{"formula": "C40 tantalum digermanide", "xc": "rev-vdW-DF2", "average DOS within approximately ±0.4 eV of the Fermi level [states/eV per atom]": 0.332}
{"formula": "Ba3Rh6Zn2Cd", "sg": "C2/m", "xc": "HISS", "average DOS within approximately ±0.4 eV of the Fermi level [states/eV per atom]": 0.302, "ΔE_mix vs. R3̄m BaRh₂Zn and R3̄m BaRh₂Cd [meV per atom]": 7.386}
{"formula": "Zr₂VN₃", "sg": "C2/m, No. 12", "xc": "HISS", "average DOS within approximately ±0.4 eV of the Fermi level [states/eV per atom]": 0.142, "DOS spin polarization near E_F [%]": -31.89, "largest atomic spin magnetic moment [μB]": 2.240}
{"formula": "Ta₂VAlN₂", "sg": "P4/nmm, No. 129", "xc": "r²SCAN", "average DOS within approximately ±0.4 eV of the Fermi level [states/eV per atom]": 0.385}
{"formula": "CoIn₄", "sg": "Ccce, No. 68", "case": "fixed CoSn₄ cell", "xc": "HSE", "remark": "doubtful: the cells may be in different spin or electronic states, so their differences needn't come from the stated change", "average DOS within approximately ±0.4 eV of the Fermi level [states/eV per atom]": 0.347, "maximum zone-centre phonon frequency ω_max of the modelled cell [cm^-1]": 214.1}
{"formula": "Ti2BC", "sg": "Amm2", "xc": "r²SCAN", "average DOS within approximately ±0.4 eV of the Fermi level [states/eV per atom]": 0.354, "maximum zone-centre phonon frequency ω_max of the modelled cell [cm^-1]": 688.2}
{"formula": "La3YSc4Sb4", "sg": "I4mm", "case": "+3.6% shear strain between [001] and [100]", "xc": "MVS", "average DOS within approximately ±0.4 eV of the Fermi level [states/eV per atom]": 0.880}
{"formula": "Ta₂VN₃", "sg": "P6̄2c, No. 190", "xc": "GGA-PBEsol", "average DOS within approximately ±0.4 eV of the Fermi level [states/eV per atom]": 0.250, "polycrystalline shear modulus in the Voigt-Reuss-Hill approximation [GPa]": 183.5, "VRH Young's modulus [GPa]": 460.8, "elastic stiffness constant C11 [GPa]": 535.2, "elastic stiffness constant C12 [GPa]": 232.7, "elastic stiffness constant C13 [GPa]": 152.5}
{"formula": "Ca4Ru3IrGa2Si2", "sg": "Fmm2", "xc": "GGA-PBEsol", "average DOS within approximately ±0.4 eV of the Fermi level [states/eV per atom]": 0.528, "polycrystalline shear modulus in the Voigt-Reuss-Hill approximation [GPa]": 36.09, "VRH Young's modulus [GPa]": 90.79, "maximum zone-centre phonon frequency ω_max of the modelled cell [cm^-1]": 382.2, "ΔE_mix vs. P4mm Ca₂Ir₂GaSi and P4mm Ca₂Ru₂GaSi [meV per atom]": -12.05, "Hill-averaged Poisson ratio": 0.258}
{"formula": "LaInGaAl₂", "sg": "Cmcm, No. 63", "xc": "HSE", "average DOS within approximately ±0.4 eV of the Fermi level [states/eV per atom]": 0.400, "maximum zone-centre phonon frequency ω_max of the modelled cell [cm^-1]": 289.5, "ΔE_mix vs. I4/mmm LaGa₂Al₂ and I4/mmm LaIn₂Al₂ [meV per atom]": 5.042}
{"formula": "SbTe₂Se₃", "sg": "Pm, No. 6", "xc": "WC", "average DOS within approximately ±0.4 eV of the Fermi level [states/eV per atom]": 0.449}
{"formula": "nickel disilicide", "sg": "Fm3̄m, No. 225", "xc": "HSE03", "average DOS within approximately ±0.4 eV of the Fermi level [states/eV per atom]": 0.243}
{"formula": "W₂Mo₄C₅Si", "sg": "P3m1, No. 156", "xc": "LDA (VWN)", "average DOS within approximately ±0.4 eV of the Fermi level [states/eV per atom]": 0.348}
{"formula": "Fe₃MoAl₂", "sg": "P3m1, No. 156", "xc": "DFT-LDA", "average DOS within approximately ±0.4 eV of the Fermi level [states/eV per atom]": 0.855, "DOS spin polarization near E_F [%]": -2.08, "largest atomic spin magnetic moment [μB]": 2.193}
{"formula": "Pd5Al7", "sg": "I4mm", "xc": "vdW-DF", "average DOS within approximately ±0.4 eV of the Fermi level [states/eV per atom]": 0.336}
{"formula": "La₃LuCu₄O₄", "sg": "I4mm, No. 107", "xc": "AM05", "average DOS within approximately ±0.4 eV of the Fermi level [states/eV per atom]": 0.221}
{"formula": "BaMn₂PbGe", "sg": "Cmcm, No. 63", "xc": "optB88-vdW", "remark": "not the ground state", "average DOS within approximately ±0.4 eV of the Fermi level [states/eV per atom]": 0.853, "DOS spin polarization near E_F [%]": -15.86, "largest atomic spin magnetic moment [μB]": 3.198}
{"formula": "Zr₂SSeTe₂", "sg": "P3m1, No. 156", "xc": "M11-L", "average DOS within approximately ±0.4 eV of the Fermi level [states/eV per atom]": 0.266}
{"formula": "Ca₄SnP", "sg": "P4/mmm, No. 123", "xc": "r²SCAN", "average DOS within approximately ±0.4 eV of the Fermi level [states/eV per atom]": 0.358, "maximum zone-centre phonon frequency ω_max of the modelled cell [cm^-1]": 219.6}
{"formula": "Nb₂NiAl₃", "sg": "P6₃/mmc, No. 194", "xc": "r²SCAN+rVV10", "average DOS within approximately ±0.4 eV of the Fermi level [states/eV per atom]": 0.457}
{"formula": "Zr3Sc3Ru2Rh4", "sg": "I4/mmm", "xc": "TM", "average DOS within approximately ±0.4 eV of the Fermi level [states/eV per atom]": 0.502}
{"formula": "MgZn₂Be₃As₃H₃", "sg": "R3, No. 146", "xc": "GGA-PBEsol", "average DOS within approximately ±0.4 eV of the Fermi level [states/eV per atom]": 0.139, "maximum zone-centre phonon frequency ω_max of the modelled cell [cm^-1]": 1530}
{"formula": "TaNbC₂", "sg": "P6̄, No. 174", "xc": "GGA-PBEsol", "average DOS within approximately ±0.4 eV of the Fermi level [states/eV per atom]": 0.526, "polycrystalline shear modulus in the Voigt-Reuss-Hill approximation [GPa]": 85.99, "VRH Young's modulus [GPa]": 232.5, "elastic stiffness constant C11 [GPa]": 310.9, "elastic stiffness constant C12 [GPa]": 216.5, "elastic stiffness constant C13 [GPa]": 208.7}
{"formula": "Hf₂ZrTi₃Al₆", "sg": "C2/m, No. 12", "xc": "LAK", "average DOS within approximately ±0.4 eV of the Fermi level [states/eV per atom]": 0.721}
{"formula": "In₃Ga₃NPSb₄", "sg": "Pmm2, No. 25", "xc": "DFT-LDA", "average DOS within approximately ±0.4 eV of the Fermi level [states/eV per atom]": 0.142}
{"formula": "LaCuSi₃", "sg": "Fmm2, No. 42", "xc": "r²SCAN", "average DOS within approximately ±0.4 eV of the Fermi level [states/eV per atom]": 0.361}
{"formula": "Ru2AlGa", "sg": "P4/mmm", "xc": "revTPSS", "average DOS within approximately ±0.4 eV of the Fermi level [states/eV per atom]": 0.791, "ΔE_mix vs. Pm3̄m RuAl and Pm3̄m RuGa [meV per atom]": -7.088}
{"formula": "Pd2Ni4ZnCd5", "sg": "I4/mmm", "case": "at 6 GPa", "xc": "optB88-vdW", "average DOS within approximately ±0.4 eV of the Fermi level [states/eV per atom]": 0.423}
{"formula": "CoNi₃Al₈", "sg": "Pm3̄m, No. 221", "xc": "r²SCAN", "average DOS within approximately ±0.4 eV of the Fermi level [states/eV per atom]": 0.498, "maximum zone-centre phonon frequency ω_max of the modelled cell [cm^-1]": 335.0}
{"formula": "Hf3NbPdIn", "sg": "Pm", "xc": "r²SCAN", "average DOS within approximately ±0.4 eV of the Fermi level [states/eV per atom]": 0.783, "maximum zone-centre phonon frequency ω_max of the modelled cell [cm^-1]": 201.4}
{"formula": "cubic perovskite BaNbO₃", "sg": "Pm3̄m, No. 221", "xc": "GGA-PBEsol", "average DOS within approximately ±0.4 eV of the Fermi level [states/eV per atom]": 0.245, "polycrystalline shear modulus in the Voigt-Reuss-Hill approximation [GPa]": 95.82, "VRH Young's modulus [GPa]": 245.5, "elastic stiffness constant C11 [GPa]": 353.2, "elastic stiffness constant C12 [GPa]": 104.0, "elastic stiffness constant C44 [GPa]": 80.31}
{"formula": "MgSc₂ZrO", "sg": "P4/mmm, No. 123", "xc": "GGA-PBEsol", "average DOS within approximately ±0.4 eV of the Fermi level [states/eV per atom]": 0.630}